Computed values

bixbyite indium sesquioxide, Os substituting for In, charge +3, spin 1, on the In site with 6 O at a mean 2.19 Å, about C2 symmetry, nucleus: In with 6 O at 2.13 to 2.41 Å, 3.43 Å from the atom with the most spin, mean of 2 alike by PBEsol on HSE06 geometries => C$_{Q}$(¹¹⁵In) 196 MHz, net unpaired spin inside the atomic Voronoi polyhedron 0.011 electrons